## clean Ta(110), N atom (in NH; bonded to H, and to 4 Ta of the surface) of the adsorbed product of the step NH2* → NH* + H* (earlier: NH2 is adsorbed alone), 0.81 nm⁻² coverage
RPBE ΔSCF on r2SCAN+rVV10 geometries results
remark: the product may have lower forms
N 1s core-level binding energy relative to EF (calibrated against one experimental peak): 397.38 eV

## clean InAs(110), surface In atom (bonded to 3 As, and to N of the adsorbate; 0.2 Å below the adsorbate-free surface's top heavy atom) beside the adsorbed product of the step Hf(NMe2)4 → Hf(NMe2)3* + NMe2*, 0.64 nm⁻² coverage
r2SCAN ΔSCF on r2SCAN+rVV10 geometries results
remark: its lab check passed, but had no case like this; its calibration, in a metal, may not carry over; the product may have lower forms
binding energy Eb of the indium 3d5/2 level with respect to the vacuum level of the surface without adsorbates (calibrated to one measured line): 448.66 eV

## amorphous oxide of In and Ga in the atomic ratio 1:2, O atom (bonded to 1 In and 2 Ga; to 1 In and 3 Ga without the defect; 2.09 Å from the defect) at an O vacancy (charge +2; the missing O was bonded to 1 In and 2 Ga; nearest metals Ga at 2.1 Å, In at 2.1 Å, Ga at 2.2 Å, Ga at 2.6 Å and Ga at 3.4 Å)
LAK on r2SCAN geometries results
remark: such values missed their lab check; a learned potential made the glass
¹⁷O quadrupolar coupling constant C_Q: 5.35 MHz

## monoclinic O2Zr (P2_1/c), oxygen vacancies, threefold O site, neutral, 1×10²⁰ cm⁻³, axes labelled a < b < c
r2SCAN + T-matrix and Boltzmann transport results
remark: this method missed its lab check; the change in the bonds probably reaches beyond the atoms calculated; the host's anharmonic force constants fit less well than usual; a lower structure may have been missed; this charge state may not be the stable one
κL along a at room temperature: 9.60 W/(m·K)
lattice thermal conductivity along the b axis at room temperature: 10.8 W/(m·K)
κ_lat normal to the ab plane at room temperature: 8.47 W/(m·K)

## C substituting for Si at the coincidence interface of tetragonal MoSi2(110) with N-terminated WC-type TaN(0001), substituting for Si 1.2 Å from the interface plane, one solute atom per 0.71 nm², matched at 4:9 surface cells, rotated by 0.1°, TaN strained by 2.8% and 2.5%
r2SCAN results
remark: not checked against measurements; an idealized interface, with no sites tried inside the TaN; the solute relaxes over 1 Å off that site
segregation energy relative to a substitutional site in bulk MoSi2 (negative = favorable segregation): -1.32 eV

## the reaction HCOOH* → COOH* + H* on Ru(0001) precovered with 1.3 chd per nm², 1.59 nm² cell, chd: 1,3-cyclohexadiene
harmonic transition-state theory on rev-vdW-DF2 results
remark: this method missed its lab check on clean surfaces' barriers; the search may have missed a lower arrangement of the layer; any barrier to entering the layer is left out
decadic logarithm of the reactive sticking coefficient at 300 °C in the absence of blocking by the layer: 0.0

## the sublimation Ga2(C4H11OSi)2(CH2SiMe3)4(s) → Ga2(C4H11OSi)2(CH2SiMe3)4(g) (C4H11OSi has SMILES C[Si](C)(C)C[O-], CH2SiMe3 has SMILES C[Si](C)(C)[CH2-]), molecular crystal, space group P-1, 2 formula units per primitive cell
r2SCAN+rVV10//rev-vdW-DF2 results
remark: the same calculation in rev-vdW-DF2 missed its lab check on differences between like compounds
static sublimation energy without vibrational contributions: 163.1 kJ/mol
enthalpy change on sublimation at 298 K: 159.5 kJ/mol

## parallel bilayer of CdI2-type ZnBr2 on GaSe in AbbA CaB stacking, registry given bottom first, anions in caps, strained to a shared lattice constant a
rev-vdW-DF2 results
remark: not checked against measurements
electrostatic potential step Δφ across the slab (vacuum above minus below): 95.3 mV
interlayer shear mode (SM) frequency for rigid layers: 13.1 cm-1
layer-breathing mode (LBM) frequency for rigid layers: 26.2 cm-1